First-principles data

Compound & Symmetry & System & Theory & Remark & Result \\
\hline
gas-phase dissociative ionization e⁻ + LaCl2(OEt) → LaCl(OEt)⁺ + Cl + 2 e⁻ & - & - & B2GP-PLYP-D3(BJ)//ωB97X-D3(BJ) & not checked against measurements & thermodynamic threshold (T = 0 K) 10.53 eV \\
a shorted capacitor of polar (Pca21) Hf0.5Zr0.5O2 (001) between N-ended TiN(111) electrodes & - & 8 cation planes thick, ordered alloy, rock-salt TiN strained to fit the film, abrupt single-domain model, polarization counted from cubic fluorite, with 1 O removed for each outermost cation at its top interface, polarized away from the top interface & RPBE on r²SCAN+rVV10 geometries & not checked against measurements; an electrode reconstructed in the reference capacitor; includes any change in the interface's reconstruction & uncorrected energy cost of removing oxygen from the stoichiometric interface, with O$_2$ at 0 K as reference 1.51 eV per O removed \\
the reaction 5 TiF4(g) + 24 SiH2Cl2(g) → Ti5Si3(s) + 5 SiF4(g) + 16 SiHCl3(g) + 16 H2(g) & - & - & ωB97M(2) with measured sublimation enthalpies and rev-vdW-DF2's formation energy of the solid & the same calculation in ωB97M-V missed its lab check & enthalpy of reaction at 298 K -8.50 eV \\
ZnEt2 adsorbed on fluorinated bixbyite Y2O3(111), with 9.3 F per nm² & - & coverage 0.52 per nm², intact & ωB97M-V//r²SCAN+rVV10 & not checked against measurements; one of several forms of this termination & adsorption energy (negative if bound) -1.00 eV \\
single-electron reduction of neutral [Cu(C$_4$H$_5$NO$_4$)(H$_2$O)$_2$] to [Cu(C$_4$H$_5$NO$_4$)(H$_2$O)]⁻ with dissociation of H$_2$O (aq) & - & ligand, in any protonation state: L-aspartate & ωB97M-V/SMD//B3LYP-D4 with 12 explicit outer waters & the method's mean absolute error on like measurements is 0.19 V & standard reduction potential E° versus the standard hydrogen electrode -0.09 V \\
hydroxylated wurtzite ZnO(0001), with 5.6 bridging OH per nm² & - & surface O atom (bonded to H and Zn, and to Hf of the adsorbate; donating an H bond to O; 0.5 Å above the adsorbate-free surface's top heavy atom; one of 2 alike) beside intact adsorbed Hf(NMe2)4, coverage 0.92 per nm² & PBEsol ΔSCF on r²SCAN+rVV10 geometries & its lab check passed, but had no case like this; the slab has an unscreened polarization field; the slab's own field lowers the top's lines by roughly 0.2 eV against the substrate's; a bond of the surface opens & O 1s binding energy (referenced to the vacuum level of the adsorbate-free surface, calibrated to one measured line) 534.06 eV; ΔE$_B$(O 1s) relative to the substrate line 0.54 eV \\
F in a subsurface interstitial site of stepped Ir(211) & - & F in its lowest-energy position at depths up to 2.15 Å, 1.4 atoms nm⁻² & rev-vdW-DF2 & this method missed its lab check on pure metals; a host atom moved far off its site; metastable, as a structure with a displaced host atom lies lower & formation energy of absorbed fluorine from HF(g) with ½ H$_2$(g) as byproduct (negative means exothermic) 4.61 eV; relative energy vs. surface F 5.05 eV \\
metathesis reaction Pt(CH$_3$)$_2$(CO)$_2$ + AlH$_3$ → PtH(CH$_3$)(CO)$_2$ + AlH$_2$(CH$_3$) in the gas phase & - & - & ωB97M-V//ωB97X-D3(BJ) & not checked against measurements & molar reaction enthalpy Δ$_r$H at T = 298 K -47.9 kJ mol⁻¹; molar Gibbs energy change on reaction at 100 °C and a pressure of 1 bar -59.0 kJ mol⁻¹; molar Gibbs energy change on reaction at 200 °C and a pressure of 1 bar -62.0 kJ mol⁻¹; molar Gibbs energy change on reaction at 300 °C and a pressure of 1 bar -64.9 kJ mol⁻¹; molar Gibbs energy change on reaction at 400 °C and a pressure of 1 bar -67.9 kJ mol⁻¹ \\
wurtzite Zn$_{0.67}$Mg$_{0.33}$O:Ga with 8.33% cation-site substitution and 4.17% of cation sites vacant for charge compensation & - & fully relaxed Zn$_{26}$Mg$_{16}$Ga$_4$O$_{48}$ supercell, one special quasi-random structure & r²SCAN+rVV10 & - & ECN(O) 3.8; mean bond length of oxygen atoms 1.953 Å \\
clean (-111)-oriented monoclinic HfO$_2$ surface & - & N atom (bonded to 2 C and Sn; one of 2 alike) of intact adsorbed Sn(NMe2)4, surface coverage 0.76 nm⁻² & HSE06 ΔSCF on r²SCAN+rVV10 geometries & not checked against measurements & ΔBE(N 1s) relative to N bound to 2 C and Sn in TDMASn vapor -0.97 eV \\
4H-silicon carbide & - & $\mathrm{Mg_{Si}}$–$\mathrm{P_{C}}$ pair, 4H, charge state +1, spin 1, kk configuration on C and Si sites, near-Cs symmetry & PBEsol on HSE06 geometries & - & total spin population on the C atoms 1.66 electrons; total spin population on the Mg atoms 0.08 electrons; total spin population on the P atoms 0.10 electrons; total spin population on the Si atoms 0.17 electrons \\
bare AlN(10-10) & - & surface Al atom (bonded to 3 N, and to Cl of the adsorbate; 0.1 Å below the adsorbate-free surface's top heavy atom; one of 3 alike) beside reacted Si2Cl6 (split into Cl4Si2 (on Al and N) and 2 × Cl (on Al)), coverage 1.08 per nm² & PBEsol ΔSCF on r²SCAN+rVV10 geometries & its lab check passed, but had no case like this; its calibration, in a metal, may not carry over; other products may be lower & Al 2p3/2 binding energy (referenced to the vacuum level of the adsorbate-free surface, calibrated to one measured line) 78.02 eV \\
gas-phase ligand exchange WO2Cl2 + Al(N(CH3)2)3 → WO2(N(CH3)2)Cl + Al(N(CH3)2)2Cl & - & - & PBE0-D3(BJ)//ωB97X-D3(BJ) & not checked against measurements & molar reaction enthalpy Δ$_r$H at T = 298 K -75.7 kJ mol⁻¹ \\
subsurface interstitial H under the Ti(0001) surface & - & 1.9 H atoms/nm², most stable site 2.15 to 4.3 Å deep & rev-vdW-DF2 & magnetic, but relaxed without spin & hydrogen absorption energy E$_{abs}$ referenced to gas-phase 1/2 H$_2$ (negative values are exothermic) -0.52 eV \\
pristine (110) surface of rutile GeO$_2$ & - & ordered monolayer of the amine C6H7N (R-NH2 → RNH2*, R = phenyl), 2.8 molecules/nm², 1 per cell & rev-vdW-DF2 & sensitive to the slab's thickness & mean molecule–substrate bond count 1 per molecule; adsorbate nitrogen to surface germanium bond length 2.13 Å \\
hydrogen interstitial (H_i) in amorphous In-Zn oxide with In:Zn = 1:5 & - & 150-atom model no. 6, E$_F$ = E$_{CBM}$, chemical potential from ½H$_2$ & HSE & a learned potential made the glass; the activation energy is too high, to judge by measurements & formation plus migration energy for long-range diffusion, from the lowest-energy site, charge state +1 -0.02 eV \\
zinc-blende ZnS & No. 216 & point defect $\mathrm{V_{S}}$, net spin moment: 1 μB for charge +1, 0 μB for charge 0 & DD-r²SCAN & one charge is never the lowest (negative U); one vibration describes it poorly; such values missed their lab check & Huang–Rhys factor S for relaxation in charge state +1 from the geometry of charge state 0 140; effective phonon energy ħΩ in charge state +1, along the +1/0 configuration coordinate 9 meV; Huang–Rhys factor S for relaxation in charge state 0 from the geometry of charge state +1 89; effective phonon energy ħΩ in charge state 0, along the +1/0 configuration coordinate 14 meV; FWHM at 0 K of the luminescence from electron capture by a centre of charge +1 0.25 eV \\
a-HfO$_2$-coated a-InGaZnO$_4$ & - & O atom (bonded to 3 Hf at 2.00 to 2.21 Å; 1.8 Å from the defect's centre; 1.8 Å into the amorphous HfO2 from the interface) at an O vacancy (charge +2; 1.8 Å into the amorphous HfO2 from the interface) in a stack & PBEsol ΔSCF on HSE06 geometries & atoms' shifts narrowly missed their lab check; one small model of the interface & O 1s BE shift vs. the same atom without the defect 0.89 eV; O 1s ΔBE, initial-state part (with defect minus without, same atom) 0.90 eV; screening part of the defect-induced O 1s core-level shift (same atom, with vs. without the defect) -0.01 eV \\
wurtzite GaN & P63mc & Au on Ga's site, charge 0, spin 1, about Cs symmetry, nucleus: Ga with 4 N at 1.94 to 1.95 Å, 3.23 Å from the atom with the most spin & PBEsol on HSE06 geometries & the ground state is unsure; the isotropic part lacks core polarization & A$_{iso}$(⁶⁹Ga) -17.6 MHz; b(⁶⁹Ga) (axial hf term, A∥ = a + 2b) 1.27 MHz \\
amorphous In2O3 & - & In atom (neighbours O at 2.15, 2.18, 2.24 and 2.25 Å; H at 1.74 Å; nearest metal In at 3.18 Å; 1.74 Å from the defect) at two interstitial H from a split H2 (charge 0; as one H on metal and a hydroxyl; the metals nearest to either H are In at 1.7 Å, In at 2.7 Å, In at 2.8 Å, In at 2.9 Å and In at 3.2 Å) & LAK ΔSCF on r²SCAN geometries & not checked against measurements; a learned potential made the glass; includes a lasting rearrangement of the glass & In 3d core-level binding energy shift relative to the In average in the defect-free film 0.16 eV \\
CH$_3$OH* dissociation to CH$_2$OH* + H* on CH$_2$CHCHCH$_2$/Ru(0001) with 2.0 CH$_2$CHCHCH$_2$ species/nm² & - & surface cell area 1.02 nm² & optB88-vdW//rev-vdW-DF2 & the same calculation in rev-vdW-DF2 missed its lab check on clean surfaces' barriers; any barrier to entering the layer is left out & E$_a$,app (from the gas-phase reactant) 0.15 eV \\
zircon-type hafnium orthosilicate & - & $\mathrm{N_{O}}$–$\mathrm{V_{O}}$ pair, lowest formation energy configuration for each q & r²SCAN & not checked against measurements & charge-state +1 relaxation volume, Fermi level pinned to the valence band edge 2.3 Å3; V$_{rel}$ (q = +1, E$_F$ = CBM) 6.3 Å3; linear strain dependence of the formation energy under in-plane biaxial tension on (001), defect charge +1, Fermi level pinned at the valence band edge -53 meV/%; lowest slope of formation energy vs. tensile strain among defect orientations, uniaxial stress along [100], charge +1, Fermi level at the valence band maximum -82 meV/%; formation energy change per unit tensile strain under [100] uniaxial stress, highest value over orientations, q = +1, E$_F$ at the valence band maximum 32 meV/% \\
single Sr atom on free-standing 1H-MoS$_2$ monolayer with a double O_S substitution at one S column & - & - & r²SCAN+rVV10 & this method missed its lab check; may not be converged & E$_b$ at the lowest-energy site, relative to the free atom (positive = bound) 2.68 eV; relative energy of the permeation transition state (reference: isolated atom) 4.68 eV; relative energy of the deepest site (zero: Sr atom in its bulk) -0.70 eV; transition-state energy for passing through the sheet, relative to bulk Sr 6.66 eV; energy of the lowest-energy site referenced to the adatom on the pristine sheet -0.92 eV; energy at the top of the pass-through path measured from the adatom state on the pristine monolayer 6.44 eV \\
amorphous oxide of In and Zn in the atomic ratio 1:2 & - & O atom (bonded to 1 In and 3 Zn; 3.33 Å from the defect) at an O vacancy (charge 0; the missing O was bonded to 3 In and 2 Zn; nearest metals Zn at 1.6 Å, In at 1.9 Å, In at 2.4 Å, Zn at 2.4 Å and In at 2.7 Å) & HSE06 on r²SCAN geometries & such values missed their lab check; a learned potential made the glass; includes a lasting rearrangement of the glass & ¹⁷O NMR quadrupolar coupling parameter C_Q -1.25 MHz \\
bare In0.5Ga0.5As(110) & - & etch step *GaF + HF(g) → *GaF-F + H (on 1 As) (HF splitting its H-F bond; once the site has reacted with 1 HF), 1.46 nm² cell & HSE06-D3(BJ)//r²SCAN+rVV10 & not checked against measurements; a higher saddle may lie on the way; the alloy is an ordered stand-in & E$_{act}$ (adsorbed reactants → TS) 1.19 eV; E$_{TS}$ (relative to separated reactants) 0.20 eV; reverse barrier 0.28 eV \\
beta-gallium(III) oxide & No. 12 & $\mathrm{C_{O}}$–$\mathrm{Li_{i}}$ pair, charge 0, spin 1/2, on the O site with 4 Ga at a mean 2.01 Å, about C1 symmetry, nucleus: Ga with 3 O at 1.82 to 1.94 Å, 1 C at 1.92 Å and 1 Li at 2.33 Å, 1.92 Å from the atom with the most spin & HSE & this charge is never the stable one & net unpaired spin inside the atomic Voronoi polyhedron 0.006 electrons; N$_s$↑ − N$_s$↓ in the atom's PAW sphere -0.007 electrons; PAW-sphere p spin population of the atom -0.005 electrons; d-projected spin magnetization within the atom's PAW sphere 0.011 electrons \\
abstraction reaction SnCl$_4$ + GeH$_3$ → SnCl$_3$ + GeH$_3$Cl in the gas phase & - & - & ωB97M-V//ωB97X-D3(BJ) & - & ratio of the Eckart tunneling-corrected to the uncorrected rate constant for the highest TS at 100 °C 1.1; ratio of the Eckart tunneling-corrected to the uncorrected rate constant for the highest TS at 200 °C 1; ratio of the Eckart tunneling-corrected to the uncorrected rate constant for the highest TS at 300 °C 1; ratio of the Eckart tunneling-corrected to the uncorrected rate constant for the highest TS at 400 °C 1 \\
non-crystalline In–Ga–Zn oxide with [In]:[Ga]:[Zn] = 1:2:1 & - & O atom (bonded to 1 In, 1 Ga and 1 Zn at 1.81 to 2.13 Å), defect-free, melt-quenched sample 6 & LAK on r²SCAN geometries & such values missed their lab check; a learned potential made the glass & ¹⁷O NMR quadrupolar coupling parameter C_Q 3.53 MHz \\
pristine anatase TiO$_2$(101) & - & etch step CF3I(g) → CF3 (on 1 O and 1 Ti) + I (on 1 Ti) (CF3I breaking its C-I bond), 1.16 nm² surface cell & transition-state theory on HSE06-D3(BJ)//r²SCAN+rVV10 & not checked against measurements & log base 10 of the number of barrier crossings per second per open site from the gas at 25 °C and 1 Torr -28.7; log base 10 of the number of barrier crossings per second per open site from the gas at 250 °C and 1 Torr -15.7; log base 10 of the number of barrier crossings per second per open site from the gas at 600 °C and 1 Torr -8.6; decadic logarithm of the barrier-crossing rate constant in s⁻¹ from the adsorbed state at 25 °C -26.6; decadic logarithm of the barrier-crossing rate constant in s⁻¹ from the adsorbed state at 250 °C -9.5; decadic logarithm of the barrier-crossing rate constant in s⁻¹ from the adsorbed state at 600 °C -0.4 \\
CH$_2$NN* dissociation into CH$_2$* and N$_2$* on Pt(111) & - & - & rev-vdW-DF2 & not checked against measurements & reaction energy with each species adsorbed separately -0.86 eV \\
vacancy-compensated Sr-doped Hf$_{0.5}$Zr$_{0.5}$O$_2$ in the antipolar Pbca structure, 6.25% Sr on cation sites, 3.12% V_O on O sites & - & ε$_{xx}$ = ε$_{yy}$ = -2% referred to the polar phase's (001) plane, this phase's own lowest-energy orientation, one SQS realization, Hf$_{15}$Zr$_{15}$Sr$_2$O$_{62}$ & DFT-LDA & not checked against measurements & energy relative to the polar orthorhombic Pca2_1 film -51.0 meV per formula unit \\
Hf solute at the Cu(111)∥BLG coincidence-lattice interface & - & lowest-energy site, 1 solute per 0.66 nm², 12:13 surface-cell match, 16.1° rotation, graphene strained -1.5% and -1.5% & r²SCAN+rVV10 & an idealized interface, with no sites tried inside the graphene & d$_{min}$(Hf-C) at the Hf solute 2.64 Å; d$_{min}$(Hf-Cu) at the Hf solute 2.68 Å; Bader partial charge of the Hf impurity atom 1.60 e; local magnetic moment of the Hf solute from Hirshfeld analysis 0.00 μB; Voronoi atomic volume of segregated Hf 14.8 Å3 \\